α-cristobalite SiO2(101) surface with 4.9 single silanol groups per nm², band of the Si-O stretch of OH bonded to Si (mixed with the bend of CH bonded to two C and Hf; the lower in wavenumber of 2 such; 2 modes per cell) at the reacting site after the step O-H* + HfCp(NMe2)3 → O-Hf(C5H5)(NMe2)2* + HNMe2, 1.6 nm² cell
functional: r2SCAN+rVV10
remark: such values missed their lab check in r2SCAN+rVV10; the product may have lower forms
intensity-weighted band center in the harmonic approximation: 910 cm-1

gas-phase dissociative ionization e⁻ + Fe(CO)4(PMe3) → Fe(CO)3(PMe3) + CO⁺ + 2 e⁻
functional: PBE0-D3(BJ)//ωB97X-D3(BJ)
remark: not checked against measurements; the double hybrid and the other functionals disagree; a ground state's spin is unsure
Eth (thermochemical, 0 K): 15.76 eV

elementary step SiBrCl* + * → SiCl* + Br* on Mo5Si3(110) with Si termination
functional: optB88-vdW//rev-vdW-DF2
remark: not checked against measurements
reaction energy at infinite separation of the adsorbed species: -0.43 eV

antiferrodistortive STO, Ti-site vanadium, charge -1, spin 1, about C1 symmetry, nucleus: O with 1 Ti at 1.85 Å, 1 V at 2.02 Å and 3 Sr at 2.64 to 2.76 Å, 2.02 Å from the atom with the most spin
functional: r2SCAN on HSE06 geometries
remark: some of the distortion may be the host's own
oxygen-17 quadrupole coupling constant (QCC): -1.03 MHz
Voronoi atomic spin population ρ: 0.026 electrons

single Si adatom on Si(100)-(2×1), with one H on each dimer atom
functional: r2SCAN+rVV10
remark: the adatom is metastable, as it's lower once it enters or rearranges the surface; it has partly or wholly broken a bond of the surface
closest H separation at the energetically most favourable adsorption site: 1.49 Å
height h at the preferred adsorption site, above the top atom of the clean surface: -0.64 Å
abs(ms) of the adatom from Hirshfeld partitioning, lowest-energy adsorption site: 0.00 μ_B

surface-hydroxylated (0001) α-Al2O3 (areal density of bridging OH = 15.3 nm⁻²), surface O atom (bonded to 2 Al, and to Al of the adsorbate; level with the adsorbate-free surface's top heavy atom) beside the adsorbed product of the step O-H* + AlMe2(OiPr) → O-AlMe(OiPr)* + CH4, coverage 0.73 per nm²
functional: r2SCAN ΔSCF on r2SCAN+rVV10 geometries
remark: its lab check passed, but had no case like this; the product may have lower forms
O 1s BE (vs. E_vac of the adsorbate-free surface, one-point calibration to experiment): 533.91 eV
XPS chemical shift of O 1s from the substrate component: -0.33 eV
O 1s initial-state shift vs. the substrate line: -0.69 eV
final-state relaxation term in BE(O 1s) − BE(substrate O 1s): 0.36 eV

bare Co(0001) facet, reaction WCl5 → WCl4* + Cl* (dissociative adsorption), 0.84 nm² cell
functional: transition-state theory on rev-vdW-DF2//r2SCAN+rVV10
remark: r2SCAN+rVV10 missed its lab check on barriers; its electronic state is in doubt
log10[k(100 °C)/s⁻¹], starting from the adsorbed state: 10.3
log10[k(200 °C)/s⁻¹], starting from the adsorbed state: 10.8
log10[k(300 °C)/s⁻¹], starting from the adsorbed state: 11.1
log10[k(400 °C)/s⁻¹], starting from the adsorbed state: 11.3

amorphous InGaZnO4, O atom (neighbours Ga at 1.90 Å (which has 5 O), Ga at 1.94 Å (5 O), Ga at 2.07 Å (5 O), In at 2.17 Å (5 O); 2.34 Å from the defect) at an O vacancy with one H 2.9 Å away (charge 0; as H on metal; the missing O was bonded to 3 In and 1 Ga; the metals nearest to the vacant site are In at 1.8 Å, In at 2.2 Å, Ga at 2.2 Å, In at 3.4 Å and In at 3.6 Å)
functional: HSE06 on r2SCAN geometries
remark: a learned potential made the glass; it may ionize in a larger cell; this form is never the stable one in HSE06
s-projected atomic spin population (PAW sphere): 0.008 electrons
p-projected spin density integrated over the atomic PAW sphere: 0.044 electrons